MoO2Cl2·H2O (Pmn21) by r2SCAN+rVV10 and r2SCAN -> maximum longitudinal piezoelectric stress coefficient 0.46 C/m², maximum longitudinal piezoelectric strain coefficient 15.6 pC/N, maximum shear piezoelectric coefficient d 21.4 pC/N, absolute value of the hydrostatic piezoelectric charge coefficient 8.1 pC/N, largest longitudinal piezoelectric voltage constant 360 mV m/N, highest thickness coupling coefficient k_t² 14.3 %
YSnF7 (P21) by r2SCAN -> maximum longitudinal piezoelectric stress coefficient 0.35 C/m²
Li3CrO4 (P212121) by r2SCAN+U and HSE06 -> maximum longitudinal piezoelectric stress coefficient 0.02 C/m², maximum longitudinal piezoelectric strain coefficient 0.2 pC/N, maximum shear piezoelectric coefficient d 2.4 pC/N, absolute value of the hydrostatic piezoelectric charge coefficient 0.0 pC/N, largest longitudinal piezoelectric voltage constant 3.0 mV m/N, highest thickness coupling coefficient k_t² 0.0 %
Li3AlSiO5 (Pna21) by r2SCAN -> maximum longitudinal piezoelectric stress coefficient 1.06 C/m², maximum longitudinal piezoelectric strain coefficient 8.3 pC/N, maximum shear piezoelectric coefficient d 10.2 pC/N, absolute value of the hydrostatic piezoelectric charge coefficient 1.2 pC/N, largest longitudinal piezoelectric voltage constant 117 mV m/N, highest thickness coupling coefficient k_t² 10.0 %
CuGa2AsTe2 (I-4m2) by r2SCAN+rVV10 and r2SCAN -> maximum longitudinal piezoelectric stress coefficient 0.16 C/m², maximum longitudinal piezoelectric strain coefficient 1.9 pC/N, maximum shear piezoelectric coefficient d 3.3 pC/N, absolute value of the hydrostatic piezoelectric charge coefficient 0.0 pC/N, largest longitudinal piezoelectric voltage constant 15.1 mV m/N, highest thickness coupling coefficient k_t² 0.2 %
AgZn2AlTe4 (I-42m) by r2SCAN+rVV10 and r2SCAN -> maximum longitudinal piezoelectric stress coefficient 0.00 C/m², maximum longitudinal piezoelectric strain coefficient 0.1 pC/N, maximum shear piezoelectric coefficient d 1.5 pC/N, absolute value of the hydrostatic piezoelectric charge coefficient 0.0 pC/N, largest longitudinal piezoelectric voltage constant 1.0 mV m/N, highest thickness coupling coefficient k_t² 0.0 %
ordered In0.5Ga1.5O3 (Cm) by r2SCAN -> maximum longitudinal piezoelectric stress coefficient 1.96 C/m², maximum longitudinal piezoelectric strain coefficient 20.7 pC/N, maximum shear piezoelectric coefficient d 41.6 pC/N, absolute value of the hydrostatic piezoelectric charge coefficient 19.4 pC/N, largest longitudinal piezoelectric voltage constant 131 mV m/N, highest thickness coupling coefficient k_t² 17.7 %
NaAs (P212121) by r2SCAN -> maximum longitudinal piezoelectric stress coefficient 0.01 C/m², absolute value of the hydrostatic piezoelectric charge coefficient 0.0 pC/N, highest thickness coupling coefficient k_t² 0.0 %, maximum effective transverse piezoelectric stress constant of a clamped thin film 0.24 C/m², energy-harvesting figure of merit FOM_max 0.55 GPa
zinc chloride (Pna21) by r2SCAN+rVV10 and r2SCAN -> maximum longitudinal piezoelectric stress coefficient 0.27 C/m², maximum longitudinal piezoelectric strain coefficient 9.5 pC/N, maximum shear piezoelectric coefficient d 18.8 pC/N, absolute value of the hydrostatic piezoelectric charge coefficient 1.2 pC/N, largest longitudinal piezoelectric voltage constant 181 mV m/N, highest thickness coupling coefficient k_t² 3.9 %
low-temperature argyrodite Li6AsS5I by r2SCAN -> maximum longitudinal piezoelectric stress coefficient 0.31 C/m², maximum longitudinal piezoelectric strain coefficient 9.0 pC/N, maximum shear piezoelectric coefficient d 15.6 pC/N, absolute value of the hydrostatic piezoelectric charge coefficient 1.3 pC/N, largest longitudinal piezoelectric voltage constant 121 mV m/N, highest thickness coupling coefficient k_t² 2.6 %
ZnInGaSe2S2 (C2) by r2SCAN -> maximum longitudinal piezoelectric stress coefficient 0.24 C/m², maximum longitudinal piezoelectric strain coefficient 3.6 pC/N, maximum shear piezoelectric coefficient d 7.3 pC/N, absolute value of the hydrostatic piezoelectric charge coefficient 0.4 pC/N, largest longitudinal piezoelectric voltage constant 44.0 mV m/N, highest thickness coupling coefficient k_t² 0.8 %
selenium (C2221) by r2SCAN+rVV10 and r2SCAN -> maximum longitudinal piezoelectric stress coefficient 0.24 C/m², maximum longitudinal piezoelectric strain coefficient 24.5 pC/N, absolute value of the hydrostatic piezoelectric charge coefficient 0.0 pC/N, largest longitudinal piezoelectric voltage constant 305 mV m/N, highest thickness coupling coefficient k_t² 3.4 %, square of the largest thickness-shear coupling factor k 12.1 %
GeTeSe (P1) by r2SCAN+rVV10 and r2SCAN -> maximum longitudinal piezoelectric stress coefficient 0.23 C/m², highest thickness coupling coefficient k_t² 0.9 %, maximum effective transverse piezoelectric stress constant of a clamped thin film 0.48 C/m², energy-harvesting figure of merit FOM_max 1.6 GPa
La5GaTe8 (I-4) by r2SCAN+rVV10 and r2SCAN -> maximum longitudinal piezoelectric stress coefficient 0.62 C/m², maximum longitudinal piezoelectric strain coefficient 14.2 pC/N, maximum shear piezoelectric coefficient d 27.4 pC/N, absolute value of the hydrostatic piezoelectric charge coefficient 0.0 pC/N, largest longitudinal piezoelectric voltage constant 48.2 mV m/N, highest thickness coupling coefficient k_t² 1.6 %
BaGaAlO4 (C2) by r2SCAN -> maximum longitudinal piezoelectric stress coefficient 0.94 C/m², maximum longitudinal piezoelectric strain coefficient 10.1 pC/N, maximum shear piezoelectric coefficient d 15.3 pC/N, absolute value of the hydrostatic piezoelectric charge coefficient 6.0 pC/N, largest longitudinal piezoelectric voltage constant 113 mV m/N, highest thickness coupling coefficient k_t² 8.6 %
CsSbClF3 (I-42m) by r2SCAN -> maximum longitudinal piezoelectric stress coefficient 0.33 C/m², absolute value of the hydrostatic piezoelectric charge coefficient 0.0 pC/N
CaHPO4·2H2O (Cc) by r2SCAN+rVV10 and r2SCAN -> maximum longitudinal piezoelectric stress coefficient 0.43 C/m², maximum longitudinal piezoelectric strain coefficient 5.4 pC/N, maximum shear piezoelectric coefficient d 7.9 pC/N, absolute value of the hydrostatic piezoelectric charge coefficient 3.8 pC/N, largest longitudinal piezoelectric voltage constant 95.8 mV m/N, highest thickness coupling coefficient k_t² 3.7 %
Ca3Lu4O9 (R3) by r2SCAN -> maximum longitudinal piezoelectric stress coefficient 0.47 C/m², maximum longitudinal piezoelectric strain coefficient 5.0 pC/N, maximum shear piezoelectric coefficient d 10.3 pC/N, absolute value of the hydrostatic piezoelectric charge coefficient 0.5 pC/N, largest longitudinal piezoelectric voltage constant 35.6 mV m/N, highest thickness coupling coefficient k_t² 0.8 %
SbB2O4F (P32) by r2SCAN -> maximum longitudinal piezoelectric stress coefficient 1.22 C/m², maximum longitudinal piezoelectric strain coefficient 9.6 pC/N, maximum shear piezoelectric coefficient d 17.1 pC/N, absolute value of the hydrostatic piezoelectric charge coefficient 7.7 pC/N, largest longitudinal piezoelectric voltage constant 66.2 mV m/N, highest thickness coupling coefficient k_t² 6.6 %
MgH4C4O6 (I222) by r2SCAN -> maximum longitudinal piezoelectric stress coefficient 0.03 C/m², maximum longitudinal piezoelectric strain coefficient 0.4 pC/N, maximum shear piezoelectric coefficient d 3.7 pC/N, absolute value of the hydrostatic piezoelectric charge coefficient 0.0 pC/N, largest longitudinal piezoelectric voltage constant 11.5 mV m/N, highest thickness coupling coefficient k_t² 0.0 %
lanthanum yttrium oxide (C2) by r2SCAN -> maximum longitudinal piezoelectric stress coefficient 0.20 C/m², maximum longitudinal piezoelectric strain coefficient 1.2 pC/N, maximum shear piezoelectric coefficient d 2.2 pC/N, absolute value of the hydrostatic piezoelectric charge coefficient 1.0 pC/N, largest longitudinal piezoelectric voltage constant 8.7 mV m/N, highest thickness coupling coefficient k_t² 0.1 %
gadolinium titanate (Cmc21) by r2SCAN and HSE06 -> maximum longitudinal piezoelectric stress coefficient 2.99 C/m², maximum longitudinal piezoelectric strain coefficient 31.9 pC/N, maximum shear piezoelectric coefficient d 57.2 pC/N, absolute value of the hydrostatic piezoelectric charge coefficient 13.9 pC/N, largest longitudinal piezoelectric voltage constant 109 mV m/N, highest thickness coupling coefficient k_t² 18.8 %
BaAgAs (P-6m2) by r2SCAN+rVV10 and r2SCAN -> maximum longitudinal piezoelectric stress coefficient 0.04 C/m², maximum longitudinal piezoelectric strain coefficient 0.5 pC/N, maximum shear piezoelectric coefficient d 1.0 pC/N, absolute value of the hydrostatic piezoelectric charge coefficient 0.0 pC/N, largest longitudinal piezoelectric voltage constant 2.6 mV m/N, highest thickness coupling coefficient k_t² 0.0 %
CaLaFeTiO6 (Pc) by r2SCAN+U and HSE06 -> maximum longitudinal piezoelectric stress coefficient 0.50 C/m², maximum longitudinal piezoelectric strain coefficient 3.1 pC/N, maximum shear piezoelectric coefficient d 4.5 pC/N, absolute value of the hydrostatic piezoelectric charge coefficient 0.8 pC/N, largest longitudinal piezoelectric voltage constant 8.1 mV m/N, highest thickness coupling coefficient k_t² 0.2 %
Ga4GeS7 (Pc) by r2SCAN -> maximum longitudinal piezoelectric stress coefficient 0.27 C/m², maximum longitudinal piezoelectric strain coefficient 5.8 pC/N, maximum shear piezoelectric coefficient d 7.1 pC/N, absolute value of the hydrostatic piezoelectric charge coefficient 4.5 pC/N, largest longitudinal piezoelectric voltage constant 47.6 mV m/N, highest thickness coupling coefficient k_t² 1.0 %
MgAl6O10 (Cm) by r2SCAN -> maximum longitudinal piezoelectric stress coefficient 0.09 C/m², maximum longitudinal piezoelectric strain coefficient 0.3 pC/N, maximum shear piezoelectric coefficient d 0.5 pC/N, absolute value of the hydrostatic piezoelectric charge coefficient 0.2 pC/N, largest longitudinal piezoelectric voltage constant 3.4 mV m/N, highest thickness coupling coefficient k_t² 0.0 %
Mg2ZnSb2 (P3m1) by r2SCAN -> maximum longitudinal piezoelectric stress coefficient 1.52 C/m², maximum longitudinal piezoelectric strain coefficient 33.0 pC/N, maximum shear piezoelectric coefficient d 72.0 pC/N, absolute value of the hydrostatic piezoelectric charge coefficient 8.8 pC/N, largest longitudinal piezoelectric voltage constant 94.5 mV m/N, highest thickness coupling coefficient k_t² 8.2 %
Cu2ZnGeSe4 (I-4) by r2SCAN -> maximum longitudinal piezoelectric stress coefficient 0.05 C/m², maximum longitudinal piezoelectric strain coefficient 0.6 pC/N, maximum shear piezoelectric coefficient d 1.4 pC/N, absolute value of the hydrostatic piezoelectric charge coefficient 0.0 pC/N, largest longitudinal piezoelectric voltage constant 5.2 mV m/N, highest thickness coupling coefficient k_t² 0.0 %
Mg3Si2O5(OH)4 (P31m) by r2SCAN+rVV10 and r2SCAN -> maximum longitudinal piezoelectric stress coefficient 0.53 C/m², maximum longitudinal piezoelectric strain coefficient 5.7 pC/N, maximum shear piezoelectric coefficient d 4.9 pC/N, absolute value of the hydrostatic piezoelectric charge coefficient 6.4 pC/N, largest longitudinal piezoelectric voltage constant 146 mV m/N, highest thickness coupling coefficient k_t² 8.0 %
La3AlSe6 (Cmc21) by r2SCAN+rVV10 and r2SCAN -> maximum longitudinal piezoelectric stress coefficient 0.09 C/m², maximum longitudinal piezoelectric strain coefficient 1.5 pC/N, maximum shear piezoelectric coefficient d 3.0 pC/N, absolute value of the hydrostatic piezoelectric charge coefficient 1.6 pC/N, largest longitudinal piezoelectric voltage constant 13.0 mV m/N, highest thickness coupling coefficient k_t² 0.1 %
defect chalcopyrite CdAl2Te4 (I-4) by r2SCAN+rVV10 and r2SCAN -> maximum longitudinal piezoelectric stress coefficient 0.15 C/m², maximum longitudinal piezoelectric strain coefficient 2.9 pC/N, maximum shear piezoelectric coefficient d 5.3 pC/N, absolute value of the hydrostatic piezoelectric charge coefficient 0.0 pC/N, largest longitudinal piezoelectric voltage constant 33.9 mV m/N, highest thickness coupling coefficient k_t² 0.4 %
Zn2SeS (R3m) by r2SCAN -> maximum longitudinal piezoelectric stress coefficient 0.08 C/m², maximum longitudinal piezoelectric strain coefficient 0.8 pC/N, maximum shear piezoelectric coefficient d 1.2 pC/N, absolute value of the hydrostatic piezoelectric charge coefficient 0.2 pC/N, largest longitudinal piezoelectric voltage constant 10.3 mV m/N, highest thickness coupling coefficient k_t² 0.1 %